Relaxed structures from a DFT study of an ordered monolayer of the amine C8H19N (R-NH2 → RNH2*, R = octyl) on bare Au(111)

They can include metastable forms, forms that only their symmetry keeps from distorting, and reference structures, such as a clean host or a free molecule. Many lattices were held, and may come from another functional. Learned potentials proposed many of the starting structures, and made any amorphous part.

A slab (20 Au, 16 C, 38 H and 2 N atoms), relaxed in rev-vdW-DF2 with the first 10 atoms held:
76
Lattice="-1.4497 7.5328 0 -4.3491 -2.5109 0 0 0 36" pbc="T T F"
Au -4.349 -0.837 1
Au -1.45 -0.837 1
Au -2.899 1.674 1
Au -4.349 4.185 1
Au -1.45 4.185 1
Au -2.899 -1.674 3.367
Au -4.349 0.837 3.367
Au -1.45 0.837 3.367
Au -2.899 3.348 3.367
Au -1.45 5.859 3.367
Au -4.296 2.497 5.721
Au -2.847 4.996 5.72
Au -2.853 -0.025 5.769
Au -1.379 2.482 5.764
Au -5.738 5.018 5.771
Au -1.368 4.182 8.147
Au -2.813 6.637 8.14
Au -4.277 -0.871 8.222
Au -2.833 1.661 8.153
Au -4.251 4.139 8.19
H -2.206 3.881 10.518
N -4.213 -0.815 10.589
H -3.217 -0.931 10.804
H -4.52 0.129 10.869
H -1.904 7.239 10.904
H -1.739 0.924 11.011
C -0.694 0.712 11.3
N -2.089 3.783 11.54
H -3.455 2.209 11.768
H -4.237 3.792 11.793
H -1.915 4.732 11.889
C -3.327 3.246 12.129
C -0.543 0.767 12.818
H -3.89 -2.111 13.11
H -0.594 1.826 13.132
H -2.618 0.353 13.236
H -3.047 6.446 13.221
C -1.626 -0.026 13.545
C -3.255 3.263 13.653
H -4.498 1.524 14
H -2.313 2.784 13.971
H -5.381 3.05 14.024
H -3.191 4.312 14.001
C -4.434 2.575 14.341
C -1.51 0.048 15.068
H -1.486 1.111 15.375
H -1.99 7.157 15.389
H -3.614 -0.233 15.463
H -4.125 5.809 15.484
C -2.65 -0.661 15.794
C -4.332 2.619 15.867
H -3.369 2.176 16.183
H -4.293 3.674 16.199
H -1.15 3.356 16.282
H -2.093 4.845 16.258
C -1.127 4.42 16.59
C -2.56 -0.584 17.319
H -2.527 0.477 17.633
H -0.324 1.68 17.67
H -5.214 5.195 17.684
H -3.054 6.507 17.66
C -3.726 -1.283 18.015
C -1.034 4.506 18.114
H -5.389 3.059 18.424
H -4.409 1.594 18.45
H -3.134 4.155 18.472
H -2.141 2.702 18.56
C -2.163 3.773 18.837
C -3.652 -1.227 19.539
H -3.597 -0.185 19.896
H -4.209 5.782 19.915
H -0.186 0.816 20.006
C -2.092 3.91 20.357
H -2.114 4.97 20.661
H -1.163 3.473 20.754
H -2.937 3.403 20.851

A slab (20 Au, 16 C, 38 H and 2 N atoms), relaxed in rev-vdW-DF2 with the first 10 atoms held:
76
Lattice="-1.4497 7.5328 0 -4.3491 -2.5109 0 0 0 36" pbc="T T F"
Au -4.349 -0.837 1
Au -1.45 -0.837 1
Au -2.899 1.674 1
Au -4.349 4.185 1
Au -1.45 4.185 1
Au -2.899 -1.674 3.367
Au -4.349 0.837 3.367
Au -1.45 0.837 3.367
Au -2.899 3.348 3.367
Au -1.45 5.859 3.367
Au -2.84 -0.023 5.717
Au -1.385 2.495 5.72
Au -4.29 2.524 5.754
Au -5.73 4.993 5.776
Au -2.86 5.001 5.777
Au -2.82 1.633 8.105
Au -1.36 4.162 8.123
Au -4.255 -0.85 8.157
Au -2.82 6.693 8.183
Au -4.269 4.159 8.295
H -1.839 2.266 10.202
N -4.022 4.258 10.721
H -3.019 4.06 10.854
H -4.186 5.247 10.937
H -0.513 2.308 11.134
H -1.661 0.122 11.24
H -4.716 2.342 11.183
N -1.54 2.276 11.192
H -1.52 6.149 11.507
C -4.804 3.361 11.596
C -1.959 1.02 11.828
H -3.064 1.012 11.862
H -3.232 3.31 13.053
C -4.335 3.388 13.057
C -1.408 0.935 13.243
H -0.302 0.884 13.199
H -4.69 1.293 13.449
H -4.576 4.37 13.506
H -3.133 6.338 13.535
H -1.649 1.875 13.77
C -4.912 2.266 13.925
C -1.944 -0.247 14.043
H -1.666 4.845 13.956
H -3.049 -0.203 14.062
H -3.253 2.243 15.313
C -4.358 2.276 15.353
C -1.415 -0.262 15.476
H -1.759 7.235 15.454
H -4.591 0.161 15.745
H -4.611 3.236 15.842
H -3.133 5.156 15.839
H -1.674 0.696 15.965
C -4.859 1.121 16.224
H -3.048 -1.38 16.347
H -1.616 3.651 16.263
C -3.393 6.116 16.323
C -4.301 1.146 17.648
H -3.195 1.129 17.606
H -1.747 6.099 17.723
C -2.853 6.128 17.753
H -4.522 -0.968 18.031
H -4.567 2.104 18.133
H -3.104 4.019 18.118
H -1.663 -0.443 18.235
C -4.786 -0.013 18.521
H -1.541 2.516 18.571
H -4.468 5.003 18.65
C -3.364 4.973 18.613
C -4.211 0.016 19.936
H -3.109 0.024 19.916
C -2.803 4.987 20.034
H -1.702 4.992 20.024
H -4.529 -0.86 20.523
H -4.535 0.917 20.481
H -3.129 4.105 20.61
H -3.131 5.884 20.583

A slab (20 Au, 16 C, 38 H and 2 N atoms), relaxed in rev-vdW-DF2 with the first 10 atoms held:
76
Lattice="-1.4497 7.5328 0 -4.3491 -2.5109 0 0 0 36" pbc="T T F"
Au -4.349 -0.837 1
Au -1.45 -0.837 1
Au -2.899 1.674 1
Au -4.349 4.185 1
Au -1.45 4.185 1
Au -2.899 -1.674 3.367
Au -4.349 0.837 3.367
Au -1.45 0.837 3.367
Au -2.899 3.348 3.367
Au -1.45 5.859 3.367
Au -4.29 2.494 5.727
Au -1.394 2.505 5.733
Au -5.757 5.004 5.749
Au -2.837 -0.018 5.751
Au -2.844 5.023 5.757
Au -4.258 -0.848 8.146
Au -4.278 4.16 8.13
Au -1.37 4.189 8.145
Au -2.808 1.675 8.159
Au -2.822 6.719 8.247
H -3.615 5.106 10.398
H -0.95 2.693 10.513
H -3.952 1.047 10.876
N -4.967 1.004 11.031
H -2.138 5.402 11.036
N -3.086 5.792 10.951
H -3.362 -1.346 12.051
C -3.741 5.997 12.248
H -1.907 0.573 12.512
C -0.961 3.44 12.451
H -2.063 3.479 12.531
H -4.933 3.038 12.702
H -0.647 2.489 12.929
H -3.698 5.082 12.881
C -1.708 -0.373 13.049
H -2.057 7.061 13.095
H -3.605 1.997 13.229
C -4.707 2.091 13.228
H -3.379 -0.251 14.424
C -2.276 -0.325 14.472
H -1.981 4.728 14.642
C -5.226 2.145 14.662
H -1.971 1.781 14.872
H -4.895 4.256 14.998
H -3.516 6.243 14.973
H -4.998 1.188 15.169
C -1.736 0.809 15.344
H -0.632 0.752 15.385
H -3.562 3.226 15.528
C -4.666 3.294 15.495
H -3.403 0.83 16.722
C -2.298 0.789 16.768
C -5.222 3.303 16.917
H -1.977 5.863 16.871
H -2.056 -0.181 17.243
H -2.037 2.896 17.185
H -4.949 5.413 17.303
H -4.986 2.338 17.404
C -1.791 1.926 17.657
H -0.686 1.889 17.711
C -4.703 4.447 17.784
H -3.598 4.406 17.828
H -3.476 1.907 19.004
C -2.373 1.892 19.072
H -2.029 6.948 19.14
C -5.274 4.426 19.203
H -2.135 4.019 19.492
H -3.565 -0.978 19.583
H -2.113 0.932 19.552
H -5.011 3.469 19.689
C -1.9 3.047 19.953
H -0.81 3.011 20.109
C -4.796 5.59 20.068
H -3.708 5.542 20.234
H -2.379 3.022 20.945
H -3.835 -1.941 21.055

A slab (12 Au, 8 C, 19 H and 1 N atoms), relaxed in rev-vdW-DF2 with the first 6 atoms held:
40
Lattice="0 5.0219 0 -4.3491 -2.5109 0 0 0 36" pbc="T T F"
Au -1.45 -0.837 1
Au -2.899 1.674 1
Au 0 1.674 1
Au -2.899 -1.674 3.367
Au -1.45 0.837 3.367
Au 0 3.348 3.367
Au -2.879 -0.006 5.752
Au -1.445 2.522 5.754
Au -0.003 5.014 5.758
Au -4.321 -0.838 8.139
Au -2.873 1.667 8.159
Au -1.404 4.163 8.19
H -2.657 -0.27 10.602
N -1.724 -0.69 10.675
H -0.614 1.058 10.77
H -1.814 3.389 11.063
C -0.782 0.16 11.4
H -4.158 2.144 11.43
H -2.206 1.078 12.738
C -1.217 0.582 12.804
H -0.06 2.41 12.812
H -1.366 -0.313 13.44
H -3.578 -1.479 13.537
C -0.217 1.529 13.467
H -1.636 2.499 14.781
H -3.842 1.318 14.851
C -0.649 2.001 14.855
C -4.001 0.443 15.511
H -0.806 1.122 15.51
H -3.014 -0.056 15.587
H -1.063 3.942 16.826
H -3.267 2.751 16.871
C -0.078 3.439 16.897
C -3.417 1.88 17.536
H -2.434 1.375 17.595
H -0.231 2.568 17.563
H -0.451 0.375 18.893
C -3.832 2.358 18.926
H -3.089 3.048 19.357
H -3.943 1.509 19.621

A slab (12 Au, 8 C, 19 H and 1 N atoms), relaxed in rev-vdW-DF2 with the first 6 atoms held:
40
Lattice="0 5.0219 0 -4.3491 -2.5109 0 0 0 36" pbc="T T F"
Au -1.45 -0.837 1
Au -2.899 1.674 1
Au 0 1.674 1
Au -2.899 -1.674 3.367
Au -1.45 0.837 3.367
Au 0 3.348 3.367
Au -2.905 0.003 5.747
Au -0.008 0.003 5.749
Au -1.454 2.516 5.747
Au -2.912 1.687 8.138
Au -1.467 -0.832 8.17
Au -0.012 1.676 8.161
H -2.511 0.734 10.463
H -0.619 3.913 10.831
H -2.655 2.296 11.042
N -2.846 1.31 11.244
C -4.24 1.062 11.61
H -0.028 2.479 11.699
H -2.371 -0.816 12.787
H -0.149 0.328 12.806
C -0.215 4.253 12.937
C -1.586 3.893 13.5
H -1.668 2.793 13.599
H -3.779 1.466 13.664
H -1.791 0.632 14.738
H -4.004 -0.585 14.812
C -1.842 -0.469 14.855
C -3.174 -0.852 15.493
H -1.019 4.288 15.547
H -3.222 3.068 15.604
H -3.369 0.901 16.753
H -1.214 2.181 16.829
C -3.406 -0.201 16.857
H -2.574 -0.467 17.537
C -0.381 1.907 17.503
H -0.418 0.805 17.592
H -0.587 3.641 18.814
C -0.598 2.539 18.876
H -1.565 2.238 19.314
H -4.152 -0.271 19.579

A slab (12 Au, 8 C, 19 H and 1 N atoms), relaxed in rev-vdW-DF2 with the first 6 atoms held:
40
Lattice="0 5.0219 0 -4.3491 -2.5109 0 0 0 36" pbc="T T F"
Au -1.45 -0.837 1
Au -2.899 1.674 1
Au 0 1.674 1
Au -2.899 -1.674 3.367
Au -1.45 0.837 3.367
Au 0 3.348 3.367
Au -2.876 -0.003 5.759
Au -4.348 2.507 5.756
Au -1.439 2.527 5.751
Au -4.322 -0.83 8.149
Au -2.855 1.689 8.152
Au -1.366 4.188 8.192
H -2.92 -0.855 10.416
N -1.927 -0.694 10.624
H -1.807 0.296 10.855
H -1.28 2.435 11.202
H -3.673 1.397 11.421
C -1.413 3.436 11.661
C -0.083 3.913 12.225
H -2.134 3.32 12.495
H -0.183 -0.054 12.551
H -3.914 -0.51 13.095
C -4.011 0.544 13.42
H -1.872 0.899 13.404
C -2.721 0.977 14.108
H -0.479 3.063 14.166
H -2.792 2.05 14.375
H -2.383 -0.906 15.124
C -2.423 0.173 15.373
H -0.273 0.419 15.384
H -3.268 0.284 16.079
C -1.127 0.58 16.069
H -1.149 1.669 16.269
H -0.871 3.768 17.186
C -0.879 -0.165 17.382
H -3.059 2.569 17.405
H -1.728 0.013 18.066
C -3.924 2.754 18.063
H -3.926 -1.193 18.309
H -3.761 2.197 18.999

A slab (28 Au, 16 C, 38 H and 2 N atoms), relaxed in rev-vdW-DF2 with the first 14 atoms held:
84
Lattice="-2.8994 10.0437 0 -4.3491 -2.5109 0 0 0 36" pbc="T T F"
Au -4.349 -0.837 1
Au -1.45 -0.837 1
Au -2.899 1.674 1
Au -4.349 4.185 1
Au -1.45 4.185 1
Au -5.799 6.696 1
Au -2.899 6.696 1
Au -2.899 -1.674 3.367
Au -4.349 0.837 3.367
Au -1.45 0.837 3.367
Au -5.799 3.348 3.367
Au -2.899 3.348 3.367
Au -4.349 5.859 3.367
Au -2.899 8.37 3.367
Au -4.328 2.511 5.747
Au -5.79 5.048 5.747
Au -2.885 5.04 5.717
Au -2.884 0.029 5.757
Au -1.448 2.515 5.766
Au -7.219 7.535 5.757
Au -4.351 7.544 5.767
Au -4.32 4.233 8.126
Au -2.864 6.713 8.146
Au -4.324 -0.792 8.157
Au -1.409 -0.788 8.167
Au -2.86 1.757 8.202
Au -1.433 4.255 8.157
Au -5.76 6.78 8.219
H -3.614 0.519 10.479
H -6.243 5.284 10.464
N -3.086 1.39 10.608
N -5.718 6.153 10.618
H -4.742 5.904 10.81
H -2.144 1.144 10.926
H -4.669 2.688 11.011
H -2.651 4.102 11.042
H -5.087 8.72 11.215
H -2.884 9.954 11.235
C -3.764 2.314 11.527
C -6.309 7.001 11.656
C -2.869 3.477 11.931
C -5.357 8.104 12.095
H -1.893 3.079 12.279
H -4.103 1.786 12.443
H -6.608 6.409 12.545
H -4.415 7.645 12.455
H -4.477 4.703 12.715
H -3.984 -0.589 12.828
H -2.424 6.16 12.754
H -1.814 0.668 13.042
C -3.502 4.3 13.054
C -3.073 -1.092 13.211
C -2.631 5.442 13.574
C -2.139 -0.048 13.82
H -3.74 3.626 13.9
H -1.644 5.039 13.873
H -3.425 -1.764 14.018
H -1.216 -0.545 14.174
H -4.231 6.605 14.462
H -3.74 1.155 14.64
H -6.48 5.498 14.566
H -1.618 2.528 14.738
C -3.258 6.171 14.764
C -2.78 0.719 14.978
C -2.374 7.268 15.354
C -1.897 1.827 15.549
H -3.495 5.434 15.554
H -5.753 4.322 15.663
H -3.044 0.009 15.786
H -0.946 1.391 15.912
H -3.99 8.395 16.244
H -3.512 3.039 16.316
H -6.267 7.352 16.328
H -1.384 4.429 16.461
C -3.008 7.986 16.546
C -2.562 2.607 16.683
C -6.484 6.597 17.103
C -1.676 3.715 17.249
H -3.22 7.25 17.342
H -2.843 1.907 17.492
H -5.517 6.209 17.46
H -5.099 0.787 17.675
H -6.972 7.113 17.945
H -2.186 4.281 18.044

A slab (28 Au, 16 C, 38 H and 2 N atoms), relaxed in rev-vdW-DF2 with the first 14 atoms held:
84
Lattice="-2.8994 10.0437 0 -4.3491 -2.5109 0 0 0 36" pbc="T T F"
Au -4.349 -0.837 1
Au -1.45 -0.837 1
Au -2.899 1.674 1
Au -4.349 4.185 1
Au -1.45 4.185 1
Au -5.799 6.696 1
Au -2.899 6.696 1
Au -2.899 -1.674 3.367
Au -4.349 0.837 3.367
Au -1.45 0.837 3.367
Au -5.799 3.348 3.367
Au -2.899 3.348 3.367
Au -4.349 5.859 3.367
Au -2.899 8.37 3.367
Au -2.885 0.021 5.741
Au -4.338 2.508 5.741
Au -1.439 2.515 5.749
Au -2.878 5.022 5.728
Au -5.781 5.052 5.756
Au -7.209 7.54 5.778
Au -4.348 7.542 5.783
Au -1.425 -0.753 8.146
Au -4.305 4.182 8.129
Au -2.851 6.693 8.119
Au -4.334 -0.755 8.176
Au -2.868 1.717 8.221
Au -1.417 4.219 8.21
Au -5.736 6.771 8.235
H -6.536 5.556 10.449
N -5.909 6.366 10.515
H -2.708 5.013 10.661
H -2.408 -0.96 10.772
H -0.171 0.241 10.88
H -5.008 6 10.885
H -3.57 3.747 11.205
N -3.337 4.723 11.424
C -6.513 7.394 11.385
C -2.668 -1.502 11.702
H -4.622 8.129 12.105
H -4.137 -0.015 12.276
H -5.951 4.148 12.282
H -6.834 6.927 12.335
H -1.94 1.148 12.58
C -3.286 -0.556 12.735
C -2.647 4.825 12.722
H -1.712 4.226 12.761
H -3.259 6.872 12.879
C -2.332 6.285 13.026
C -2.304 0.44 13.35
H -3.319 4.418 13.5
H -3.716 -1.164 13.555
H -1.411 -0.113 13.705
H -5.206 5.923 13.93
H -3.754 1.819 14.179
C -6.146 4.039 14.432
C -2.9 1.207 14.531
H -2.518 8.584 14.516
H -1.477 2.843 14.571
H -5.202 3.485 14.588
C -5.915 5.53 14.686
H -3.328 0.481 15.248
H -2.51 6.156 15.182
C -1.9 2.096 15.267
H -4.507 7.762 15.548
H -1.044 1.477 15.601
H -3.356 3.43 16.14
C -5.402 5.864 16.085
H -6.173 7.886 16.121
H -4.44 5.345 16.263
C -5.213 7.365 16.305
C -2.505 2.809 16.477
H -5.428 1.947 16.577
H -6.105 5.465 16.841
H -0.934 -0.403 17.161
H -2.935 2.059 17.164
C -1.503 3.68 17.23
H -5.013 0.563 17.611
C -4.709 7.718 17.704
H -2.592 -0.293 17.793
C -1.631 -0.822 17.907
H -3.75 7.197 17.885
H -1.968 4.182 18.094
H -5.416 7.322 18.456
H -1.236 -0.586 18.907

A slab (28 Au, 16 C, 38 H and 2 N atoms), relaxed in rev-vdW-DF2 with the first 14 atoms held:
84
Lattice="-7.2484 2.5109 0 -5.7987 -5.0219 0 0 0 36" pbc="T T F"
Au -8.698 -3.348 1
Au -5.799 -3.348 1
Au -10.148 -0.837 1
Au -7.248 -0.837 1
Au -4.349 -0.837 1
Au -1.45 -0.837 1
Au -5.799 1.674 1
Au -7.248 -4.185 3.367
Au -11.598 -1.674 3.367
Au -8.698 -1.674 3.367
Au -5.799 -1.674 3.367
Au -2.899 -1.674 3.367
Au -7.248 0.837 3.367
Au -4.349 0.837 3.367
Au -10.133 -2.545 5.72
Au -7.225 -2.542 5.731
Au -8.67 -0.021 5.727
Au -7.233 2.489 5.725
Au -4.338 -2.52 5.777
Au -5.768 -0.033 5.782
Au -2.897 -0.046 5.797
Au -8.647 -3.365 8.149
Au -10.102 -0.893 8.114
Au -5.788 -3.404 8.186
Au -7.22 -0.878 8.171
Au -1.378 -0.896 8.185
Au -5.765 1.66 8.166
Au -4.283 -0.889 8.284
H -11.033 -1.21 10.543
N -4.6 -0.831 10.63
H -5.625 -0.879 10.652
H -4.395 1.248 10.661
H -2.133 -0.272 10.756
H -8.824 -1.743 10.89
H -4.236 -1.697 11.082
H -8.884 -0.033 11.317
C -4.116 0.392 11.301
H -7.983 -3.656 11.381
N -10.747 -1.001 11.512
C -2.604 0.357 11.539
C -9.273 -1.028 11.61
H -11.149 -1.751 12.084
H -4.639 0.526 12.272
H -6.829 -2.018 12.461
H -7.442 1.749 12.452
C -2.212 -0.138 12.93
H -6.13 -4.098 12.96
C -8.821 -1.374 13.022
H -6.929 -0.324 12.958
H -2.595 -1.163 13.09
C -7.303 -1.338 13.197
C -0.704 -0.096 13.178
H -9.195 -2.382 13.285
H -9.293 -0.677 13.74
H -2.714 0.493 13.69
H -4.854 -2.362 14.071
H -5.541 1.41 14.174
H -4.969 -0.67 14.543
C -6.854 -1.728 14.606
C -7.568 2.027 14.606
H -11.487 -1.921 14.664
H -7.224 -2.744 14.838
C -5.339 -1.681 14.798
H -7.942 1.011 14.825
C -6.066 2.084 14.88
H -7.339 -1.059 15.344
H -0.842 0.185 15.317
H -10.183 -0.291 15.735
H -3.679 0.999 15.865
H -2.97 -1.066 16.027
C -4.892 -2.031 16.218
C -5.695 1.695 16.311
H -9.549 -2.335 16.407
C -3.373 -2.027 16.39
H -5.295 -3.022 16.499
H -6.114 0.697 16.531
C -9.986 -3.334 16.56
H -5.341 -1.314 16.931
H -11.986 -2.633 17.018
H -9.741 -3.654 17.585
C -2.922 -2.254 17.831
H -9.071 0.249 17.915
H -10.543 -0.704 18.222
H -3.301 -1.457 18.492
